{"compound": "ordered Al0.5In0.5N", "space_group": "R3m, #160", "measured": "Al0.5In0.5N (alloy, wurtzite, P63mc): optical gap 2.56 eV (film, sputtered on sapphire, degenerate n-type 10^20-10^21 cm-3, Burstein-Moss shifted)", "method": "HSE06@PBE", "calculated lowest direct bandgap [eV]": 1.908}
{"compound": "AlCl3", "space_group": "C2/m", "system": "sheet, 2 layers", "method": "HSE06@PBE", "calculated lowest direct bandgap [eV]": 6.931}
{"compound": "wurtzite aluminum nitride", "system": "(10-10) surface, 21.4 Å thick film", "measured": "bulk AlN (adamantine, P63mc): band gap 6.2 eV (300 K)", "method": "HSE06@PBE", "calculated lowest direct bandgap [eV]": 4.210}
{"compound": "In3P2As", "space_group": "I-4m2, #119", "method": "HSE06@PBE", "calculated lowest direct bandgap [eV]": 0.970}
{"compound": "MgZnSe2", "space_group": "P63mc", "system": "(10-10) surface, 10.6 Å film", "method": "HSE06", "calculated lowest direct bandgap [eV]": 2.498}
{"compound": "LiZnPS4 (lithium zinc thiophosphate)", "space_group": "I-4, #82", "system": "(100) surface, 11.4 Å thick film", "method": "HSE06@PBE", "calculated lowest direct bandgap [eV]": 3.907}
{"compound": "CdTeMoO6", "space_group": "P-42_1m, #113", "system": "freestanding sheet, 1-layer slab", "measured": "bulk CdTeMoO6 (tetragonal, P-421m): band gap 3.59 eV", "method": "HSE06@PBE", "calculated lowest direct bandgap [eV]": 4.873}
{"compound": "Hf2SnS6", "space_group": "C2/m, #12", "system": "freestanding sheet, N = 2 layers", "method": "PW91", "calculated lowest direct bandgap [eV]": 1.486}
{"compound": "Hg2GeO4", "space_group": "Fddd, #70", "system": "freestanding sheet, N = 2 layers", "method": "optB88-vdW", "calculated lowest direct bandgap [eV]": 2.667}
{"compound": "NaLiSe", "space_group": "F-43m", "system": "(110) surface, 13.8 Å film", "method": "LDA", "remark": "doubtful: the cells may differ in a second way, such as a distortion that only some of them made, so their differences needn't come from the stated change", "calculated lowest direct bandgap [eV]": 2.275}
{"compound": "cubic gallium arsenide", "system": "(110) surface, 10.0 Å thick film", "measured": "bulk GaAs (ZnS type, F-43m): band gap 1.35 eV (298 K)", "method": "PBE", "calculated lowest direct bandgap [eV]": 1.049}
{"compound": "In2GaAl2As5", "space_group": "Cm, #8", "system": "(010) surface, 8.3 Å thick film", "method": "HSE06@PBE", "calculated lowest direct bandgap [eV]": 1.926}
{"compound": "antifluorite lithium sulfide", "system": "(111) surface, 16.5 Å thick film", "method": "HSE03", "calculated lowest direct bandgap [eV]": 4.204}
{"compound": "SnGeSeTe", "space_group": "Pmc21", "system": "sheet, 2 layers", "method": "HSE06@PBE", "calculated lowest direct bandgap [eV]": 1.337}
{"compound": "ScAlO3 (scandium aluminate)", "space_group": "R3c, #161", "system": "(11-20) surface, 10.1 Å thick film", "method": "PBE", "calculated lowest direct bandgap [eV]": 3.882}
{"compound": "InBP2", "system": "(11-20) film, about 7 Å thick (on the ordered crystal's own axes), with Sb for the outermost P", "method": "HSE06+D3(BJ)", "calculated lowest direct bandgap [eV]": 1.093}